First-principles data

We ran MS1 on CsTlTaCl6 in P3m1 and found that its DOS near E_F (about ±0.4 eV) is 0.817 states/eV per atom.

We ran HSE06 hybrid DFT on Pd8Zn2P in P4/mmm, #123 and found that its DOS near E_F (about ±0.4 eV) is 0.418 states/eV per atom.

When As substituting for Si (AsSi) (4-fold site) in SrRuSi3 in I4mm, #107 (1 in 27) is calculated with AM05, the DOS near E_F (about ±0.4 eV) is 0.499 states/eV per atom.

When a neutral O interstitial defect (O_i) in europium dicarbide in I4/mmm, #139 (24-atom cell) is calculated with r2SCAN meta-GGA, the DOS near E_F (about ±0.4 eV) is 1.754 states/eV per atom, the near-E_F spin polarization is 94.03 %, the net magnetic moment of the simulation cell (spin only) is 54.96 μB and the highest spin magnetic moment among all atomic sites is 6.657 μB.

When Bi substituting for Sc in ScTe in P63/mmc (1 in 16) is calculated with OFR2, the DOS near E_F (about ±0.4 eV) is 0.717 states/eV per atom.

We ran DFT-LDA on a neutral vacant Al site (VAl) in Mg2TaAlB8 in P6/mmm, #191 (48-atom cell) and found that its DOS near E_F (about ±0.4 eV) is 0.204 states/eV per atom.

We ran HSE06 hybrid DFT on Co substituting for Cu (CoCu) (site 1 of 2) in Y-124 in Cmmm, #65 (25% Co) (remark: doubtful: the cells may be in different spin or electronic states, so their differences needn't come from the stated change) and found that its DOS near E_F (about ±0.4 eV) is 0.066 states/eV per atom.

We ran r2SCAN meta-GGA on a neutral vacant Ge site (VGe) in YIrGe in Pnma, #62 (24-atom cell) and found that its DOS near E_F (about ±0.4 eV) is 0.466 states/eV per atom.

When a neutral vacant Nb site (VNb) (site 3 of 5) in Nb8As3P5 in Cmm2, #35 (32-atom cell) is calculated with rev-vdW-DF2, the DOS near E_F (about ±0.4 eV) is 0.456 states/eV per atom.

When Ta3Sn in Pm-3n, #223 is calculated with HSEsol, the DOS near E_F (about ±0.4 eV) is 0.796 states/eV per atom.

We ran HSE06 hybrid DFT on O substituting for N (ON) in Ga4NPAs2 in Pmm2, #25 (1 in 4) and found that its DOS near E_F (about ±0.4 eV) is 0.080 states/eV per atom.

When a neutral vacant N site (Va_N) (site 1 of 4) in V3W3N4 in P4mm, #99 (40-atom cell) is calculated with HISS, the DOS near E_F (about ±0.4 eV) is 0.391 states/eV per atom.

When As substituting for P (AsP) in CrPd5P in P4/mmm, #123 (1 in 4) is calculated with WC, the DOS near E_F (about ±0.4 eV) is 0.689 states/eV per atom, the near-E_F spin polarization is 70.76 %, the net magnetic moment of the simulation cell (spin only) is 13.72 μB and the highest spin magnetic moment among all atomic sites is 3.395 μB.

We ran HSE06 hybrid DFT on Sb substituting for Ta (SbTa) in rock-salt tantalum carbide in Fm-3m, #225 (1 in 27) and found that its DOS near E_F (about ±0.4 eV) is 0.214 states/eV per atom.

We ran r2SCAN+SOC on Ge substituting for As (GeAs) in Sc5Co2As in Fmmm, #69 (1 in 4) and found that its DOS near E_F (about ±0.4 eV) is 0.944 states/eV per atom.

When Ag2RhCl6 in R-3, #148 is calculated with HSE12s, the DOS near E_F (about ±0.4 eV) is 0.816 states/eV per atom.

We ran GGA-PBEsol on a neutral Si interstitial in CaIrPtSi2 in P4/nmm (30-atom cell) and found that its DOS near E_F (about ±0.4 eV) is 0.317 states/eV per atom.

When ZrMoN2 in Pnma is calculated with vdW-DF3-opt2, the DOS near E_F (about ±0.4 eV) is 0.319 states/eV per atom.

We ran r2SCAN meta-GGA on Zr substituting for Ti in orthorhombic LaTiO3 in Pnma (1 in 8) (remark: doubtful: the cells may be in different spin or electronic states, so their differences needn't come from the stated change) and found that its DOS near E_F (about ±0.4 eV) is 0.488 states/eV per atom.

We ran r2SCAN+SOC on TiTaWMo in F-43m, #216 and found that its DOS near E_F (about ±0.4 eV) is 1.153 states/eV per atom.

We ran HSE06 hybrid DFT on a neutral H interstitial defect (H_i) in La3GaO in P4/mmm, #123 (25-atom cell) and found that its DOS near E_F (about ±0.4 eV) is 0.665 states/eV per atom.

We ran r2SCAN meta-GGA on S substituting for P (SP) (next to 2 Al and 2 In) in In4Al2N3P3 in Cm, #8 (1 in 9) and found that its DOS near E_F (about ±0.4 eV) is 0.070 states/eV per atom.

We ran BLYP on neutral C on the Si site (CSi) (site 2 of 2) in NbSi4C5 in I-4m2, #119 (50-atom cell) and found that its DOS near E_F (about ±0.4 eV) is 0.261 states/eV per atom.

We ran rMS-RPBEl on Cd substituting for Al (CdAl) in CaCu2AlS4 in I-42m, #121 (1 in 4) and found that its DOS near E_F (about ±0.4 eV) is 0.344 states/eV per atom.

We ran r2SCAN meta-GGA on Pb substituting for Ti (PbTi) in MgTi2O4 in I4_1/amd, #141 (1 in 8) and found that its DOS near E_F (about ±0.4 eV) is 0.258 states/eV per atom, its near-E_F spin polarization is 72.02 %, its net magnetic moment of the simulation cell (spin only) is 5.998 μB and its highest spin magnetic moment among all atomic sites is 0.861 μB.

We ran r2SCAN meta-GGA on neutral Fe on the Al site (FeAl) in Fe6Al2B in P-62m, #189 (27-atom cell) and found that its DOS near E_F (about ±0.4 eV) is 0.500 states/eV per atom, its near-E_F spin polarization is -46.25 %, its net magnetic moment of the simulation cell (spin only) is 47.08 μB and its highest spin magnetic moment among all atomic sites is 3.024 μB.

We ran DFT-LDA on Pd substituting for Pt (PdPt) in SrPtAl6 in P4/mmm, #123 (1 in 4) and found that its DOS near E_F (about ±0.4 eV) is 0.296 states/eV per atom.

We ran r2SCAN+SOC on Hf substituting for Nb (Hf_Nb) in NbVSb4 in Cm, #8 (1 in 6) and found that its DOS near E_F (about ±0.4 eV) is 0.342 states/eV per atom.

When NbWMoSe6 in Cm, #8 is calculated with HSE12s, the DOS near E_F (about ±0.4 eV) is 0.283 states/eV per atom.

When BaMg2AuAg in I4mm, #107 is calculated with r2SCAN+SOC, the DOS near E_F (about ±0.4 eV) is 0.491 states/eV per atom.

We ran HSE06 hybrid DFT on W substituting for Zr (WZr) (next to 6 C) in Zr8In2C3N3 in P-3m1, #164 (1 in 24) and found that its DOS near E_F (about ±0.4 eV) is 0.236 states/eV per atom.

When neutral Se on the S site (SeS) in Sc4PSe2S in P2/m, #10 (32-atom cell) is calculated with GGA-PBEsol, the DOS near E_F (about ±0.4 eV) is 0.444 states/eV per atom.